{"formula": "monoclinic Be2InF7 (001) surface", "sg": "P2_1, monoclinic", "case": "against: InP", "xc": "band alignment (HSE06, as a correction to r2SCAN+rVV10)", "conduction-band discontinuity with respect to InP (HSE06 hybrid functional, lowest-energy surface) [eV]": 0.63, "Ev(InP) − Ev (HSE06, lowest-energy facet) [eV]": 6.30, "HSE06 min(CBO, VBO) vs. InP [eV]": 0.63}